{"formula": "low-density amorphous InGaZnO4 (5.53 g/cm³)", "case": "Zn atom (bonded to 4 O at 1.91 to 2.03 Å) (the lower in coupling of 2 such), melt-quench model no. 1, without defects", "xc": "LAK on r2SCAN geometries", "remark": "such values missed their lab check; a learned potential made the glass", "QCC C_Q for Zn-67 [MHz]": -22.2}